Calculations on an In atom (bonded to 5 O at 2.06 to 2.27 Å) in amorphous InGaZnO4 (cooled at 270 K/ps) (defect-free, quenched sample 2) with r2SCAN (remark: such values missed their lab check, which had only other elements; a learned potential made the glass) yield a quadrupole coupling C_Q of ¹¹⁵In of 420 MHz and a field-gradient asymmetry η of 0.56. Calculations on an In atom (bonded to 5 O; 3.64 Å from the defect) at an O vacancy (charge +2; the missing O was bonded to 3 In; nearest metals In at 2.2 Å, In at 2.4 Å, In at 2.6 Å, In at 3.2 Å and In at 3.6 Å) in amorphous In2O3 with HSE06 on r2SCAN geometries (remark: such values missed their lab check, which had only other elements; a learned potential made the glass) yield a quadrupole coupling C_Q of ¹¹⁵In of -245 MHz. Calculations on an In atom (bonded to 5 O; to 6 O without the defect; 2.49 Å from the defect) at an O vacancy holding one H (charge -1; as H on metal; the missing O was bonded to 1 In, 1 Ga and 2 Zn; nearest metals Ga at 1.7 Å, Zn at 2.1 Å, In at 2.5 Å, Zn at 2.9 Å and Zn at 3.5 Å) in amorphous In-Ga-Zn-O (In:Ga:Zn = 4:2:3) with HSE06 on r2SCAN geometries (remark: such values missed their lab check, which had only other elements; a learned potential made the glass; it may ionize in a larger cell; metals trap two of the electrons, and in HSE06 such forms are almost never as stable as charge +1) yield a quadrupole coupling C_Q of ¹¹⁵In of 270 MHz. With HSE06 on r2SCAN geometries, we obtain for an In atom (bonded to 7 O; 2.93 Å from the defect) at interstitial H (charge +1; as a hydroxyl; nearest metals Zn at 2.3 Å, In at 2.6 Å, In at 2.7 Å, In at 2.9 Å and In at 2.9 Å) in amorphous In-Ga-Zn-O (In:Ga:Zn = 2:1:1) (remark: such values missed their lab check, which had only other elements; a learned potential made the glass; the sign means little, as η is near 1) a quadrupole coupling C_Q of ¹¹⁵In of 174 MHz.